Simulation summary

O-site N (N_O) (site 2 of 2) in trirutile V₂WO₆ (8.33% N doping) was studied in HSE12s, where its net spin magnetic moment per cell equals 7 μ_B and its highest spin moment of any atom equals 1.657 μ_B.
Within WC, S-site Sb (Sb_S) (site 1 of 2) in a sheet of ZrS₂Br₂ (25% Sb doping) is found to have a net spin magnetic moment per cell of 1 μ_B and a highest spin moment of any atom of 0.457 μ_B.
Within DFT (r2SCAN), neutral O at an interstitial site (Oᵢ) in Co₃Fe (No. 139) (32-site supercell) (remark: doubtful) is found to have a net spin magnetic moment per cell of 65.34 μ_B.
Al-site Ti (Ti_Al) (site 2 of 2) in Al₂CaO₄ (No. 11) (1 of 16 replaced) was studied in r2SCAN+rVV10, where its net spin magnetic moment per cell equals 1 μ_B and its highest spin moment of any atom equals 0.683 μ_B.
Se-site As (As_Se) in TaLi₃SSe₃ (No. 160) (1 of 12 replaced) was studied in DFT (r2SCAN), where its net spin magnetic moment per cell equals 1 μ_B and its highest spin moment of any atom equals 0.376 μ_B.
Ta-site Sn (Sn_Ta) in Ta₂O₅ (No. 65) (25% Sn doping) was studied in vdW-DF2 (remark: doubtful), where its net spin magnetic moment per cell equals 0.431 μ_B and its highest spin moment of any atom equals 0.066 μ_B.
Within LDA+U, Mo-site W (W_Mo) (site 2 of 2) in Mo₂Cu₃O₉ (No. 2) (1 of 4 replaced) is found to have a net spin magnetic moment per cell of 6 μ_B and a highest spin moment of any atom of 0.684 μ_B.
Al-site Pt (Pt_Al) in AlAgS₂ (No. 156) (1 of 9 replaced) was studied in r2SCAN+rVV10, where its net spin magnetic moment per cell equals 1 μ_B and its highest spin moment of any atom equals 0.406 μ_B.
Within mBEEF, neutral interstitial O (Oᵢ) in PbC₄O₄ (No. 141) (36-site supercell) is found to have a net spin magnetic moment per cell of 2 μ_B and a highest spin moment of any atom of 1.442 μ_B.
Bi-site Zr (Zr_Bi) (site 2 of 2) in Bi₂SrO₄ (No. 12) (1 of 8 replaced) was studied in vdW-DF-cx, where its net spin magnetic moment per cell equals 1 μ_B.
Br substituting for S (site 8 of 10) in Hf2ZrTi2S10 (P3m1) (1 in 30) was studied in rVV10 (remark: doubtful), where its net spin magnetic moment per cell equals 0.405 μ_B and its highest spin moment of any atom equals 0.057 μ_B.
Within DFT (r2SCAN), Mn-site Bi (Bi_Mn) in AlMn (No. 221) (1 of 16 replaced) (remark: doubtful) is found to have a net spin magnetic moment per cell of 48.1 μ_B.
Within DFT-PBEsol, a neutral vacant Sc site (Va_Sc) (site 1 of 2) in In₃Sc₃Y₂N₈ (No. 35) (32-site supercell) (remark: doubtful: the moment doesn't fit the electron count, so bands are partly filled on this k-mesh) is found to have a net spin magnetic moment per cell of 0.760 μ_B and a highest spin moment of any atom of 0.181 μ_B.
Within DFT (r2SCAN), a neutral Mn-on-Y antisite in Y2MnNiO6 (C2/m) (40-atom cell) is found to have a net spin magnetic moment per cell of 24 μ_B and a highest spin moment of any atom of 3.467 μ_B.
Within hybrid DFT (HSE06), a neutral Co-on-vanadium antisite (Co_V) in V₄Co₃CaO₁₂ (No. 204) (40-site supercell) (remark: doubtful: the cells may be in different spin or electronic states, so their differences needn't come from the stated change) is found to have a net spin magnetic moment per cell of 12 μ_B and a highest spin moment of any atom of 0.939 μ_B.
Zr-site Fe (Fe_Zr) in Zr₂La₂O₇ (No. 227) (1 of 8 replaced) was studied in DFT (r2SCAN), where its net spin magnetic moment per cell equals 4 μ_B and its highest spin moment of any atom equals 3.351 μ_B.
Si-site W (W_Si) (site 4 of 5) in 15R-SiC (1 of 35 replaced) was studied in DFT (r2SCAN), where its net spin magnetic moment per cell equals 2 μ_B.
Within SOGGA, Se substituting for As in K4Na2AsBi (P-6m2) (1 in 4) (remark: doubtful) is found to have a net spin magnetic moment per cell of 0.245 μ_B and a highest spin moment of any atom of 0.005 μ_B.
Within r2SCAN+rVV10, Mo substituting for Si (site 2 of 2) in kyanite (Al2SiO5) (P-1) (1 in 4) is found to have a net spin magnetic moment per cell of 2 μ_B and a highest spin moment of any atom of 1.096 μ_B.
Ni-site Zn (Zn_Ni) (site 2 of 2) in α-MoNiO₄ (1 of 4 replaced) was studied in AM05, where its net spin magnetic moment per cell equals 6 μ_B and its highest spin moment of any atom equals 1.493 μ_B.
Cd-site Sb (Sb_Cd) (site 1 of 4) in Zn₂Cd₄S₅Se (No. 156) (1 of 12 replaced) was studied in DFT-PBEsol (remark: doubtful: the moment doesn't fit the electron count, so bands are partly filled on this k-mesh), where its net spin magnetic moment per cell equals 0.778 μ_B and its highest spin moment of any atom equals 0.161 μ_B.
Within HSE12, Pb substituting for Fe (6-fold site) in Fe3O4 (I41/amd) (1 in 12) is found to have a net spin magnetic moment per cell of 50 μ_B and a highest spin moment of any atom of 4.253 μ_B.
Within DFT (r2SCAN), S-site P (P_S) (next to 1 Ba and 5 Sr) in Sr₃BaS₄ (No. 65) (1 of 16 replaced) is found to have a net spin magnetic moment per cell of 1 μ_B.
Pd-site Ag (Ag_Pd) in PdBaCl₄ (No. 60) (1 of 4 replaced) was studied in DFT-PBEsol, where its net spin magnetic moment per cell equals 1 μ_B and its highest spin moment of any atom equals 0.341 μ_B.
Within HLE16, Cu-site Rh (Rh_Cu) in stannite ZnCu₂GeS₄ (1 of 8 replaced) is found to have a net spin magnetic moment per cell of 2.003 μ_B and a highest spin moment of any atom of 1.320 μ_B.
Within PBEsol+U, S-site As (As_S) (site 1 of 5) in Zn₅CdS₅Se (No. 8) (1 of 15 replaced) (remark: doubtful: the moment doesn't fit the electron count, so bands are partly filled on this k-mesh) is found to have a net spin magnetic moment per cell of 0.605 μ_B and a highest spin moment of any atom of 0.153 μ_B.
A neutral vacant Al site (Va_Al) (next to 1 N) in Al₃NP₂ (No. 186) (48-site supercell) was studied in DFT-PBEsol (remark: doubtful), where its net spin magnetic moment per cell equals 0.324 μ_B and its highest spin moment of any atom equals 0.079 μ_B.
Within TPSS, Cl-site O (O_Cl) (2-fold site) in Tl₂MgCl₄ (No. 12) (12.5% O doping) is found to have a net spin magnetic moment per cell of 1 μ_B and a highest spin moment of any atom of 0.694 μ_B.
Within r2SCAN+rVV10, Ge-site Ru (Ru_Ge) in cubic In₂Ge₂O₇ (1 of 8 replaced) is found to have a net spin magnetic moment per cell of 2 μ_B.
Within hybrid DFT (HSE06), Ge substituting for O (site 3 of 3) in BaNb2O6 (Pbam) (8.33% Ge) (remark: doubtful) is found to have a net spin magnetic moment per cell of 0.333 μ_B and a highest spin moment of any atom of 0.066 μ_B.
Se-site Cl (Cl_Se) (site 4 of 4) in Se₂F (No. 1) (6.25% Cl doping) was studied in DFT (LDA), where its net spin magnetic moment per cell equals 0.999 μ_B and its highest spin moment of any atom equals 0.527 μ_B.
Re substituting for In in orthorhombic LaInO3 (Pnma) (1 in 8) was studied in DFT (r2SCAN), where its net spin magnetic moment per cell equals 2 μ_B.